Simulation summary

extrinsic stacking fault on (1 1 1) with displacement vector 1/6[1 1 -2] on each of two planes in fcc Cu by r2SCAN => Vxs/A 0.01 Å, nearest-neighbor Cu-Cu distance (shortest) 2.53 Å
asymmetric 61.9° grain boundary (1 -5 5)/(-7 -1 1) (Σ17) in CsCl-type OsAl by r2SCAN => Vxs/A 0.42 Å, nearest-neighbor Al-Al distance (shortest) 2.49 Å, smallest distance between an aluminum atom and any osmium atom 2.37 Å, nearest-neighbor Os-Os distance (shortest) 2.47 Å
antiphase boundary on (0 1 1) with displacement vector 1/2[1 0 0] in fluorite CoSi2 by r2SCAN => Vxs/A 0.02 Å, nearest-neighbor Si-Si distance (shortest) 2.56 Å, smallest distance between an silicon atom and any cobalt atom 2.22 Å, nearest-neighbor Co-Co distance (shortest) 2.55 Å
the asymmetric 48.9° grain boundary (1 -4 0)/(-10 -2 7) (Σ51) in bcc Nb by r2SCAN (remark: may depend on the cell's size) => Vxs/A 0.15 Å, nearest-neighbor Nb-Nb distance (shortest) 2.52 Å
asymmetric 26.5° grain boundary (7 -12 4)/(-13 -6 2) (Σ19) in CsCl-type RuAl by r2SCAN => Vxs/A 0.25 Å, nearest-neighbor Al-Al distance (shortest) 2.57 Å, smallest distance between an aluminum atom and any ruthenium atom 2.39 Å, nearest-neighbor Ru-Ru distance (shortest) 2.40 Å
(-7 -4 5)/(1 -2 1) asymmetric boundary (misorientation angle 90°) in CuAl2 (θ) by r2SCAN => Vxs/A 0.05 Å, nearest-neighbor Al-Al distance (shortest) 2.57 Å, smallest distance between an aluminum atom and any copper atom 2.33 Å, nearest-neighbor Cu-Cu distance (shortest) 2.36 Å
the asymmetric 50° grain boundary (1 2 -5)/(-1 1 -4) in Os2Al3-type Ru2Al3 by r2SCAN => Vxs/A 0.35 Å, nearest-neighbor Al-Al distance (shortest) 2.52 Å, smallest distance between an aluminum atom and any ruthenium atom 2.29 Å, nearest-neighbor Ru-Ru distance (shortest) 2.56 Å
the antiphase boundary on (3 1 0) with displacement vector 1/2[1 -1 1] in CsCl-type NiAl by r2SCAN => Vxs/A 0.05 Å, nearest-neighbor Al-Al distance (shortest) 2.69 Å, smallest distance between an aluminum atom and any nickel atom 2.38 Å, nearest-neighbor Ni-Ni distance (shortest) 2.52 Å
the asymmetric 52.2° grain boundary (3 -4 0)/(2 -11 10) (Σ75) in fcc Rh by r2SCAN => Vxs/A 0.29 Å, nearest-neighbor Rh-Rh distance (shortest) 2.46 Å
24° (-2 -8 10 5)/(-11 5 6 3) asymmetric GB in hcp Ru by r2SCAN => Vxs/A 0.26 Å, nearest-neighbor Ru-Ru distance (shortest) 2.31 Å
fault with a displacement of approximately [0.7 -0.7 0.5] that started as the 1/2[1 -1 1] antiphase boundary on the (1 1 0) plane of CsCl-type RhAl by r2SCAN (remark: it slid to another displacement vector as it relaxed) => Vxs/A 0.20 Å, nearest-neighbor Al-Al distance (shortest) 2.85 Å, smallest distance between an aluminum atom and any rhodium atom 2.52 Å, nearest-neighbor Rh-Rh distance (shortest) 2.93 Å
asymmetric 52.2° grain boundary (3 -4 0)/(2 -11 10) (Σ75) in L12 Al3Sc by r2SCAN => Vxs/A 0.44 Å, nearest-neighbor Al-Al distance (shortest) 2.51 Å, smallest distance between an aluminum atom and any scandium atom 2.67 Å, nearest-neighbor Sc-Sc distance (shortest) 3.15 Å